We ran BEEF-vdW on MgScRhZn(110) (space group F-43m, #216) (11.3 Å slab) and found that its E_vac − EF is 3.99 eV. When the (0001) surface of PuCl3 (space group P63/m) (8.3 Å film) is calculated with LDA+U (remark: doubtful), the E_vac − EF is 6.16 eV.